When a C atom (in C5H7NiO2; bonded to 3 H and C; one of 2 alike) of the adsorbed product of the step O-H* + Ni(acac)2 → O-Ni(acac)* + Hacac on α-cristobalite SiO$_2$(101) slab with single (Q3) silanols at a coverage of 4.9 nm⁻² (coverage 0.61 per nm²) is calculated with PBEsol ΔSCF on r2SCAN+rVV10 geometries (remark: its lab check passed, but had no case like this; the product may have lower forms), the C 1s binding energy (referenced to the vacuum level of the adsorbate-free surface, calibrated to one measured line) is 290.71 eV.